Computed values

We ran PBEsol on ordered GeS0.75Se0.25 [Cmmm, #65] and found that its atomic volume is 19.6 Å³/atom.
We ran PBE+U on K4CaCo3F12 [P-1] and found that its maximum atom-resolved spin moment is 2.790 Bohr magnetons.